Simulation summary

Q: What does MACE-MPA-0 (machine-learned potential) give for Cl2Cu3S2 (I213, No. 199)?
A: The V/N is 21.1 Å³/atom.

Q: What does r²SCAN give for Ag3CaSr2 (10-10) (P-3m1, No. 164) (slab thickness = 9.3 Å)?
A: The vacuum work function is 2.72 eV.

Task: estimate the GGA-PBEsol result for GaGe2Sb (I-42d, No. 122) (remark: without LO-TO splitting).
Answer: highest optical phonon frequency at Γ 269 cm^-1

Q: What does rVV10 give for neutral v_Sn (site 1 of 2) in Se4Sn3 (R-3m, No. 166) (supercell of 28 atoms)?
A: The near-Fermi-level density of states (DOS, window half-width ≈ 0.4 eV) is 0.502 states/eV per atom.

Task: estimate the HSE result for the (001) surface of Ti3MoRh (Cmcm) (6.6 Å film) (remark: doubtful: it includes the strain energy of another functional's geometry).
Answer: surface energy 2.34 J m-2

Task: estimate the HISS result for Ta5W4Zn (101) (P4/mmm, No. 123) (slab thickness = 9.5 Å) (remark: doubtful: it includes the strain energy of another functional's geometry).
Answer: surface energy 3.61 J m-2

Q: What does BEEF-vdW give for Ni substituting for Rh in VRh (P4/mmm) (1 in 16)?
A: The near-Fermi-level density of states (DOS, window half-width ≈ 0.4 eV) is 1.105 states/eV per atom.

Task: estimate the HSE result for palladium diarsenide (Pa-3, No. 205) (remark: doubtful: it includes the strain energy of another functional's geometry).
Answer: enthalpy of formation -0.43 eV per atom

Q: What does SevenNet-0 (machine-learned potential) give for Mo_Ti in Ge3Nb3Ti2 (P63/mcm, No. 193) (site fraction 1/8)?
A: The substitution energy E_sub is 0.81 eV.

Task: estimate the SevenNet-l3i5 (machine-learned potential) result for In_Al in AlAsGa4Sb4 (R3m, No. 160) (site fraction 1/4).
Answer: substitution energy E_sub 0.25 eV

Q: What does GGA-PBEsol give for neutral v_Zn in AlPd3Zn2Zr3 (Amm2, No. 38) (supercell of 27 atoms) (remark: doubtful: it relaxed to a cell whose proportions differ from the given one's by over 8%)?
A: The near-Fermi-level density of states (DOS, window half-width ≈ 0.4 eV) is 0.701 states/eV per atom.

Task: estimate the optB86b-vdW+U result for HgMg6Se6Te2Zn (Cm, No. 8) (remark: doubtful: it includes the strain energy of another functional's geometry).
Answer: ΔE_mix vs. Pm Mg3ZnSe3Te and Pm Mg3HgSe3Te 0.532 meV/atom